Computed values

formula, symmetry, theory, result
RbAgScCl5, C2/c, r2SCAN+rVV10 shifted to the HSE06 gap, direct-transition absorption onset at α = 1 × 10⁴ cm⁻¹ 4.33 eV; calculated onset energy in excess of the band gap E_g 0.20 eV; direct-transition absorption onset at α = 10 × 10⁴ cm⁻¹ 4.70 eV; direct optical absorption coefficient α at λ = 589 nm 0.00 per μm; theoretical maximum power conversion efficiency of a 0.5 μm thick solar cell from direct absorption 0.0 %
orthorhombic Mg8Ir2Pd, Immm, DFT (r2SCAN), single-crystal elastic constant C11 130 GPa; single-crystal elastic constant C12 71.4 GPa; single-crystal elastic constant C13 55.6 GPa; single-crystal elastic constant C22 80.1 GPa; single-crystal elastic constant C23 76.7 GPa; single-crystal elastic constant C33 100 GPa
rhombohedral Pb3Bi2Te6, R-3m, r2SCAN+rVV10, conduction-band effective mass 0.40 m₀
monoclinic CuAs2F8, C2/m, r2SCAN+rVV10, magnetic moment per atom 0.0 μB/atom